Calculated properties

Within LAK + Landauer transport, O at the (10-13)[1-210] symmetric tilt grain boundary in hcp Ru (interstitial, 4.5 solute atoms per nm²) (remark: the same calculation in r2SCAN missed its lab check on pure metals' clean boundaries; may not be converged) is found to have a ΔRA relative to the clean boundary of 0.282 fΩ m², an area-normalized resistance of 0.601 fΩ m², an electron reflection coefficient R (mean) of 51.5 % and an area-normalized Landauer conductance of 0.8569 ×10¹⁵ S/m².
Zn at the Σ13 (320)[001] symmetric tilt grain boundary in fcc Cu (substituting for Cu, 1.45 solute atoms per nm²) was studied in PBEsol + Landauer transport (remark: the same calculation in r2SCAN missed its lab check on pure metals' clean boundaries; may not be converged), where its ΔRA relative to the clean boundary equals -0.006 fΩ m², its area-normalized resistance equals 0.110 fΩ m², its electron reflection coefficient R (mean) equals 11.4 % and its area-normalized Landauer conductance equals 1.034 ×10¹⁵ S/m².